OH⁻-induced splitting of the Si–Si linkage in SiF3-SiH3 (a molecular model of silicon) in water with N(CH3)4⁺ present, 3 further explicit waters, etchant at 1 mol/L, its parts already together, associative path / ωB97M-V/C-PCM//B3LYP-D4 (remark: this method missed its lab check) / Gibbs energy barrier at 25 °C (largest rise from the reactants or any minimum reached first): 76.7 kJ/mol / log10 of the Eyring rate per bond in s⁻¹ (25 °C, 1 mol/L of preassociated etchant): -0.6
the aqueous cleavage of the Si-Ge bond of Si(GeH3)(OH)2-GeH3 (a cluster model of SiGe) by HF, no further explicit waters, etchant at 1 mol/L, direct path with no adduct / ωB97M-V/C-PCM//B3LYP-D4 (remark: this method missed its lab check; ωB97M-V's barriers for Ge and SiGe are far above those from measured etch rates) / Gibbs energy barrier at 25 °C (largest rise from the reactants or any minimum reached first): 164.1 kJ/mol / log10 of the Eyring rate per bond in s⁻¹ (25 °C, 1 mol/L of etchant): -16.0
Hf–O bond cleavage in the hafnium silicate cluster model HfF3–OSi(OH)3 by aqueous H2O2 with the reagent's O–O bond left intact, 3 further explicit waters, etchant at 1 mol/L, a path on which the metal first binds the new group / r2SCAN-D4/SMD//B3LYP-D4 (remark: this method missed its lab check; B3LYP-D4 and ωB97M-V disagree, so the saddle may be misplaced; the metal has fewer neighbors than in many solids, so may react far more easily than its film; the metal may hold too few waters; ωB97M-V's barriers on metals are below measured ones; forms with a further bridge, which can be much lower, were left out) / Gibbs energy barrier at 25 °C (largest rise from the reactants or any minimum reached first): 30.1 kJ/mol / log10 of the Eyring rate per bond in s⁻¹ (25 °C, 1 mol/L of etchant): 7.5
aqueous cleavage of the Si-O bond of Si((CH2)3NH2)(OH)2-OSiH3 (a cluster model of a low-k film or a silane's monolayer) by acid hydrolysis with H3O⁺, 3 further explicit waters, etchant at 1 mol/L, associative path / r2SCAN-D4/SMD//B3LYP-D4 (remark: this method missed its lab check) / Gibbs energy barrier at 25 °C (largest rise from the reactants or any minimum reached first): 84.9 kJ/mol / log10 of the Eyring rate per bond in s⁻¹ (25 °C, 1 mol/L of etchant): -2.1
aqueous-phase oxidation of GeH2(OH)-SiH3 at its Ge-Si bond by a peracetic acid/HF mixture (SiGe cluster model), 3 further explicit waters, etchant at 1 mol/L, its parts already together, multistep oxidation / PBE0-D3(BJ)/SMD//B3LYP-D4 (remark: this method missed its lab check; ωB97M-V's barriers for Ge and SiGe are far above those from measured etch rates) / Gibbs energy barrier at 25 °C (largest rise from the reactants or any minimum reached first): 86.3 kJ/mol / log10 of the Eyring rate per bond in s⁻¹ (25 °C, 1 mol/L of preassociated etchant): -2.3
aqueous-phase scission of the yttrium–oxygen bond in YCl2(H2O)-OY(OH)2(H2O) (a molecular model for Y2O3) by HCl, 3 further explicit waters, etchant at 1 mol/L, its parts already together, an alternative to the lowest path found, a path on which the metal first binds the new group / r2SCAN-D4/SMD//B3LYP-D4 (remark: this method missed its lab check; the metal has fewer neighbors than in many solids, so may react far more easily than its film; the metal may hold too few waters; ωB97M-V's barriers on metals are below measured ones; forms with a further bridge, which can be much lower, were left out) / Gibbs energy barrier at 25 °C (largest rise from the reactants or any minimum reached first): 47.6 kJ/mol
aqueous cleavage of the B-O bond of [BF3-OSiH3]⁻ (a cluster model of borosilicate glass) by acid hydrolysis with H3O⁺, 3 further explicit waters, etchant at 1 mol/L, direct path with no adduct / ωB97M-V/C-PCM//B3LYP-D4 (remark: this method missed its lab check) / Gibbs energy barrier at 25 °C (largest rise from the reactants or any minimum reached first): 86.1 kJ/mol / log10 of the Eyring rate per bond in s⁻¹ (25 °C, 1 mol/L of etchant): -2.3
Cd-S bond oxidation in an aqueous medium with H2O2 as the oxidizing agent (CdS represented by a Cd(OH)(H2O)2-SH cluster), 3 further explicit waters, etchant at 1 mol/L, multistep oxidation / LC-ωPBE-D3(BJ)/SMD//B3LYP-D4 (remark: this method missed its lab check; the metal has fewer neighbors than in many solids, so may react far more easily than its film; the metal may hold too few waters; ωB97M-V's barriers on metals are below measured ones) / Gibbs energy barrier at 25 °C (largest rise from the reactants or any minimum reached first): 150.3 kJ/mol / log10 of the Eyring rate per bond in s⁻¹ (25 °C, 1 mol/L of etchant): -13.5